Computed values

When an F atom (bonded to C, and to Hf of the surface) of intact adsorbed CHF3 on amorphous HfO2 surface with F at an areal density of 6.7 atoms/nm² (surface coverage 0.84 nm⁻²) is calculated with PBEsol ΔSCF on r2SCAN+rVV10 geometries (remark: its lab check passed, but had no case like this; one small patch, and a learned potential made the glass; the surface is metastable, as it has a lower form), the binding energy Eb of the fluorine 1s level with respect to the vacuum level of the surface without adsorbates (calibrated to one measured line) is 694.12 eV.